DFT results

| formula | system | functional | remark | result |
|---|---|---|---|---|
| polar o-phase (Pca21) HfO2 (001) film with 6 layers of metal ions and vacuum on both sides | polar axis c, with 4 H2O taken up on each face and 1 × (H⁺ taken off on the positive face and H⁺ added on the negative face) per 26 Å² cell | one-shot HSE06 on r2SCAN+rVV10 orbitals and geometries | this method missed its lab check; some molecules are loosely bound and turn easily; sensitive to the arrangement of H; the k-mesh can miss a band edge | ionisation energy (from the bulk band edge, polarization's positive face) 7.38 eV; ionisation energy (from the bulk band edge, polarization's negative face) 7.42 eV |
| a free-standing (100) film of 6 cation layers cut from antipolar orthorhombic (Pbca) ZrO2 | indexed on a 10.1 × 5.3 × 5.1 Å cell, in-plane lattice relaxed, with areas as cut, bare | r2SCAN+rVV10 | not checked against measurements; the k-mesh can miss a band edge | ionisation energy (mean of both faces) 7.45 eV; electron affinity (mean of both faces) 3.39 eV; computed band gap (counting any surface states) 4.06 eV |
| a free-standing (100) film of 2 cation layers cut from polar orthorhombic (Pca21) Hf0.5Zr0.5O2 | polar axis c, Hf and Zr in alternate planes, with 2 × (O replaced by 2 F) on each face per 26 Å² cell | one-shot HSE06 on r2SCAN+rVV10 orbitals and geometries | this method missed its lab check; the k-mesh can miss a band edge | ionisation energy (from the bulk band edge, polarization's positive face) 10.43 eV; ionisation energy (from the bulk band edge, polarization's negative face) 10.36 eV |